Formula & Space group & Method & Remark & ΔH$_{mix}$ relative to Pb$_4$MgS$_3$Se$_2$ (I4mm) and Pb$_4$MgTe$_3$Se$_2$ (I4mm) [meV per atom] \\
\hline
Pb4MgTe2SSe2 & I4mm & r²SCANh & doubtful: it includes the strain energy of another functional's geometry & 36.96 \\